First-principles data

| compound | method | remark | E$_{TS}$ − E$_{IS}$, with the reactants adsorbed separately as the initial state [eV] |
|---|---|---|---|
| the reaction CH3CHC(O)CHCCHC* + O* → CH2CHC(O)CHCCHC* + OH* on Ru(0001) | r²SCAN+rVV10//rev-vdW-DF2 | the same calculation in rev-vdW-DF2 missed its lab check | 1.43 |
| reaction BH$_3$* + F* → BH$_2$* + HF* on the Mo(321) surface | optB88-vdW//rev-vdW-DF2 | the same calculation in rev-vdW-DF2 missed its lab check | 1.80 |